SevenNet-l3i5 (machine-learned potential) run on monoclinic PbSn5Se6 (space group C2/m, #12) (remark: without LO-TO splitting) finished: highest Γ-point phonon frequency = 143 cm-1
PET-OMat-S (machine-learned potential) run on Mg4NiRh (space group Cmmm) finished: V/N = 17.0 Å³/atom
HSE06 hybrid DFT run on orthorhombic RhAuAg4 (space group Pmmm, #47) finished: magnetic moment per atom = 0.16 μB/atom
PET-OMAD-S (machine-learned potential) run on Mg2ScPd3 (space group P4/mmm) finished: G_H = 28.42 GPa, Young's modulus (Voigt–Reuss–Hill average) = 77.85 GPa, elastic stiffness c11 = 113.2 GPa, elastic stiffness c12 = 94.02 GPa, elastic stiffness c13 = 92.41 GPa, elastic stiffness c33 = 111.4 GPa
r2SCAN meta-GGA run on rhombohedral ordered Hg0.2Zn0.8S0.2Se0.8 (space group R3m, #160), (10-10) in-plane biaxial strain of +1% finished: energy difference ΔE with respect to the unstrained lattice = 1.582 meV per atom, average in-plane stress (σ_xx + σ_yy)/2 (tensile > 0) = 1.079 GPa
DFT (PBEsol) run on monoclinic ordered Ba0.5Sr0.5Mg2As2 (space group C2/m, #12) finished: V/N = 25.6 Å³/atom
PET-OMAD-S+D3(BJ) (machine-learned potential) run on monoclinic Cu2ZrS3 (space group C2/m, #12) finished: V/N = 17.0 Å³/atom
PBEsol+SOC run on trigonal Mo3S4Se2 (space group P3m1, #156) finished: electronic density of states near the Fermi level (within about 0.2 eV) = 0.440 states/eV per atom